Simulation summary

[DFT-r2SCAN] Ni3Ti-type TiPd3, Sr_Ti (site 2 of 2), substituted fraction x = 1/12: lattice parameter a = 5.550 Å, c lattice constant = 9.011 Å, average bond length at the dopant site (12 nearest neighbors) = 2.891 Å, change in cell volume per atom = 1.830 %
[DFT-PBEsol] Ba4HfO6 (R-3c), Sr_Ba (6-fold site), substituted fraction x = 1/16: substitution energy = -0.60 eV
[DFT-HSE06] Y5CN4 (R-3m), (11-20) face, 6.9 Å thin film (remark: doubtful: it includes the strain energy of another functional's geometry): surface energy = 2.04 J/m^2
[DFT-HSE06] Cs3Ag2Cl3Br2 (Fmmm), Se_Cl (next to 6 Cs), substituted fraction x = 1/9 (remark: doubtful: the cell isn't fully relaxed): substitution energy = 2.91 eV